| Compound | Symmetry | Case | Method | Remark | Result |
|---|---|---|---|---|---|
| lanthanum yttrium oxide | #156 | +2% uniaxial strain along [11-20] | PET-OMAD-S+D3(BJ) (machine-learned potential) | - | V/N 14.6 Å³/atom |
| AlAsGaP | #8 | -1.5% uniaxial strain along [100] | PET-OMat-S (machine-learned potential) | - | V/N 22.0 Å³/atom |
| CoFe intermetallic | #12 | - | DFT-LDA | doubtful: it includes the strain energy of another functional's geometry | heat of formation 0.04 eV per atom |
| L10 IrV | - | +1.5% biaxial strain in the (001) plane, other dimensions held | PET-OMat-S (machine-learned potential) | - | lowest Γ-point phonon frequency excluding acoustic modes (imaginary reported as negative) 144.4 cm-1 |
| wurtzite MgSe | P63mc | +4.5% biaxial strain in the (11-20) plane, other dimensions held | DFT (PBEsol) | - | average nearest-neighbor distance ⟨dNN⟩ 2.636 Å; minimum distance from Se to its nearest neighbors 2.636 Å; longest center-to-vertex distance in the Se coordination polyhedron 2.663 Å |
| tantalum niobium phosphide TaNbP2 | #44 | - | WC | - | V/N 15.6 Å³/atom |
| AsFe3O7 | #160 | on the lattice of Fe3PO7 | DFT (PBE) | - | computed band gap 0.00 eV |
| BrF2NSc2 | #187 | - | DFT (PBEsol) | - | computed lowest direct band-gap energy E_dir 1.881 eV |